Mg2Ga2S2Se3 (P-3m1) by PET-OMat-S+D3(BJ) (machine-learned potential) → lowest optical phonon at the zone centre (negative if imaginary) 33.22 cm⁻¹
Al$_4$CoCu (P3m1), Si substitutional on Al (next to 9 Al and 3 Cu), substitution level 1/16 by PBEsol+DMFT → largest lasting moment of a d shell in the paramagnet 0.356 μB, largest instantaneous moment of a d shell 1.387 μB
AsNbSc (P4/nmm), Sn substitutional on Nb, substitution level 1/8 by r2SCAN+SOC → density of states within about 0.4 eV of the Fermi level 0.589 states/eV per atom
AlNi$_8$(001) slab (I4/mmm), 3.5-Å-thick slab by LDA → work function 4.87 eV